Within r2SCAN meta-GGA, beta-PbF₂ is found to have a rutile-phase energy relative to the reference structure of 95 meV per atom. fluorite-type PtGa2 in Fm-3m was studied in r2SCAN meta-GGA, where its rutile-phase energy relative to the reference structure equals 173 meV per atom. Within MS2, PdAl₂ in #225 (type: rutile) is found to have a rutile-phase energy relative to the reference structure of 342 meV per atom.